DFT results

HfZrO4 (space group P-1), interstitial P, an ordered alloy, with the pure elements as reservoirs by HSE06 (remark: a lower state may be missing; an unsure finite-size correction; not checked against measurements) → defect formation energy at the valence band maximum (q = +5) -10.26 eV
3R-molybdenum disulfide (space group R3m), boron-on-molybdenum substitution (B_Mo), optimal growth conditions for doping, B at -0.75 eV and Mo at -2.38 eV on a chemical-potential scale where the pure elements are 0 by r2SCAN+rVV10 with HSE06 band edges (remark: an unsure finite-size correction; not checked against measurements) → defect formation energy at the valence band maximum (q = -3) 6.69 eV
wurtzite aluminum nitride (space group P63mc), barium-on-aluminum substitution (Ba_Al), optimal growth conditions for doping, Ba at -0.48 eV and Al at -2.23 eV on a chemical-potential scale where the pure elements are 0 by r2SCAN with HSE06 band edges + a polaron self-interaction correction (remark: not converged with the cell's size; not checked against measurements) → defect formation energy at the valence band maximum (q = 0) 5.81 eV
3C-silicon carbide (space group F4̄3m), manganese replacing carbon, best-case growth conditions for incorporation, μ_Mn = -0.66 eV and μ_C = -0.46 eV with the elemental standard states as zero by r2SCAN with HSE06 band edges (remark: not checked against measurements) → defect formation energy at the valence band maximum (q = +2) 2.69 eV, defect formation energy at the valence band maximum (q = +1) 4.11 eV, defect formation energy at the valence band maximum (q = 0) 6.17 eV, defect formation energy at the valence band maximum (q = -1) 8.78 eV, formation energy for EF in the middle of the band gap 4.92 eV
ZnInGaO4 (space group R3m), Bi on Ga's site, in the growth that favours it most, with chemical potentials relative to the elements of 0 eV for Bi and -2.2 eV for Ga by r2SCAN with HSE06 band edges (remark: not checked against measurements) → defect formation energy at the valence band maximum (q = +2) -1.00 eV, defect formation energy at the valence band maximum (q = +1) 0.01 eV, defect formation energy at the valence band maximum (q = 0) 1.53 eV, formation energy for EF in the middle of the band gap 1.53 eV
Al7BN8 (space group Cm), interstitial P, an ordered alloy, in the growth that favours it most, with chemical potentials relative to the elements of 0 eV for P by r2SCAN with HSE06 band edges (remark: a lower state may be missing; not checked against measurements) → defect formation energy at the valence band maximum (q = +2) -0.55 eV, defect formation energy at the valence band maximum (q = +1) 1.76 eV, defect formation energy at the valence band maximum (q = 0) 4.77 eV, defect formation energy at the valence band maximum (q = -1) 8.09 eV, defect formation energy at the valence band maximum (q = -2) 12.53 eV, defect formation energy at the valence band maximum (q = -3) 16.50 eV
wurtzite cadmium sulfide, tin-on-sulfur substitution (Sn_S), optimal growth conditions for doping, Sn at 0 eV and S at -1.57 eV on a chemical-potential scale where the pure elements are 0 by r2SCAN+rVV10 with HSE06 band edges (remark: not checked against measurements) → defect formation energy at the valence band maximum (q = +2) -0.03 eV, defect formation energy at the valence band maximum (q = +1) 1.17 eV, defect formation energy at the valence band maximum (q = 0) 2.50 eV, defect formation energy at the valence band maximum (q = -1) 4.37 eV, defect formation energy at the valence band maximum (q = -2) 6.81 eV
CaF2 (calcium fluoride) (space group Fm-3m), silicon-on-calcium substitution (Si_Ca), optimal growth conditions for doping, Si at 0 eV and Ca at -4 eV on a chemical-potential scale where the pure elements are 0 by r2SCAN with HSE06 band edges (remark: not checked against measurements) → defect formation energy at the valence band maximum (q = +2) -8.80 eV, defect formation energy at the valence band maximum (q = +1) -1.77 eV, defect formation energy at the valence band maximum (q = 0) 3.37 eV, defect formation energy at the valence band maximum (q = -1) 11.16 eV, formation energy for EF in the middle of the band gap 0.64 eV